Calculated properties

formula & symmetry & expt. & functional & remark & bulk modulus B$_0$ [GPa] \\
\hline
cubic CsMnF$_3$ & Pm-3m & - & PET-OMat-S (machine-learned potential) & not the ground state & 57 \\
ordered HgS$_{0.875}$Se$_{0.125}$ & P3m1 & - & MACE-MPA-0 (machine-learned potential) & - & 47 \\
TiO$_2$ & Fd-3m & TiO2 (rutile, P42/mnm): bulk modulus 209 GPa (ultrasonic) & rigid-ion Morse (force field) & - & 92 \\
GaNbCGe & R3m & - & PET-OMAD-S (machine-learned potential) & - & 112 \\
Ti$_4$C$_3$N & Pm-3m & - & GGA-PBE & - & 258 \\
BaAl$_2$HfO$_6$ & P2$_1$/m & - & MACE-MPA-0 (machine-learned potential) & - & 71 \\
L12 Fe$_3$Ni & - & - & EAM (force field) & doubtful: the cell is unstable against strain in DFT & 127 \\
GeSi$_3$C$_3$Sn & P3m1 & - & PET-OMAD-S (machine-learned potential) & - & 138 \\
Fe5Pd4Pt & P4/mmm & - & PET-OMat-S (machine-learned potential) & - & 149 \\
TiN & - & bulk modulus 325 GPa (cubic) & GGA-PBEsol & - & 304 \\
zinc blende AlP & - & bulk modulus 95 GPa & PET-OMAD-S (machine-learned potential) & - & 83 \\
Sc$_2$InYN$_4$ & Cmmm & - & PET-OMat-S (machine-learned potential) & - & 168 \\